Computed values

1. Cu₃Zr₄ (I4/mmm): LDA electronic density of states near the Fermi level (within about 0.2 eV) 0.642 states/eV per atom
2. rock-salt HfC (Fm-3m), Ni substituting for Hf, 1 in 16: PBEsol energy of substitution 5.96 eV
3. AuCoS2 (P63/mmc), (11-20) surface, 6.6 Å film: HSEsol theoretical energy gap 0.98 eV
4. La₄Mg₃Ge (P4/mmm): r2SCAN lattice constant a 3.988 Å, cell length c 15.13 Å, density ρ 4.837 g/cm³, avg. NN distance r_NN 3.305 Å, mean Mg–neighbor distance (8 nearest neighbors) 3.465 Å